Simulation summary

We ran an independent-particle absorption spectrum (r2SCAN, shifted to HSE06's gap) on Cu<sub>2</sub>CdGeTe<sub>2</sub>Se<sub>2</sub> [C2] and found that its computed absorption onset relative to the band gap is 0.08 eV, its optical birefringence at 589 nm is 0.547 and its refractive index at 589 nm is 3.77.